Computed values

HSE06 gives SrBeSbH (P3m1) (+1.5% uniaxial strain along [0001]) a lowest Γ-point phonon frequency excluding acoustic modes (imaginary reported as negative) of 118.5 cm^-1.

M08-HX predicts that Zn5NiO6 (C2/m) (+3% shear strain between [100] and [010]) has a total magnetic moment per atom of 0.17 μB per atom.

r2SCAN predicts that cubic ordered Ta0.5Nb0.5Co3 (#225) (+3% biaxial strain in the (110) plane, other dimensions held) has a ⟨dNN⟩ of 2.546 Å, a distance from niobium to the closest atom in its first coordination shell of 2.546 Å and a longest Nb bond length in the first coordination shell of 2.623 Å.

HSEsol gives Ru3Zn2Ge (P2/m) a calculated band-gap energy of 0.00 eV.

r2SCAN predicts that trigonal C3 Hf1 Ti2 (#164) (at 5 GPa) has a V/N of 12.7 Å³/atom.

HISS+SOC predicts that cubic Li1 Lu1 Pd1 Sn1 (#216) (on the lattice of LiLuNiSn) has a calculated band-gap energy of 0.64 eV.

HSE06 predicts that triclinic As10 P2 Ru3 (#2) has a V/N of 18.2 Å³/atom.

PBEsol gives tetragonal Ag1 Cu1 Si1 Te4 Zn1 (#82) a θD^el of 212.8 K.

r2SCAN gives Ti3NbC2N2 (P4mm) (remark: doubtful) a bulk resistivity at room temperature of 28.1 uOhm cm.

PBEsol predicts that tetragonal ordered Cd0.6Hg0.4S (#119) has a lowest Γ-point phonon frequency excluding acoustic modes (imaginary reported as negative) of 24.82 cm^-1.

PBEsol gives MgVO3 (Cmcm) (-0.8% biaxial strain in the (100) plane) a lowest Γ-point phonon frequency excluding acoustic modes (imaginary reported as negative) of 81.99 cm^-1.

MACE-MPA-0 (machine-learned potential) predicts that Ba4N2HI (R-3m) has a Voigt–Reuss–Hill shear modulus of 16.76 GPa, a polycrystalline Young's modulus (Hill) of 43.45 GPa, a second-order elastic constant C11 of 60.94 GPa, a second-order elastic constant C12 of 26.99 GPa, a second-order elastic constant C13 of 21.79 GPa and a second-order elastic constant C33 of 57.64 GPa.

PBEsol predicts that rhombohedral Al2 B2 O7 Sr1 (#155) (remark: without LO-TO splitting) has a maximum zone-center phonon frequency (no LO-TO splitting) of 1271 cm^-1.

r2SCAN predicts that BaCdOSe (P63mc) (-0.75% biaxial strain in the (0001) plane) has a strain energy of 0.827 meV atom⁻¹ and a mean in-plane normal stress in the tension-positive convention of -0.704 GPa.

PET-OMat-S (machine-learned potential) gives monoclinic ordered Hg0.25Zn0.75Se0.25Te0.5S0.25 (#6) a transverse wave speed cT in a polycrystalline solid of 1.941 km/s and a θD^el of 214.9 K.

r2SCAN predicts that Tl3H2F (Immm) (at 1.5 GPa) has an average DOS within approximately ±0.2 eV of the Fermi level of 0.094 states/eV per atom.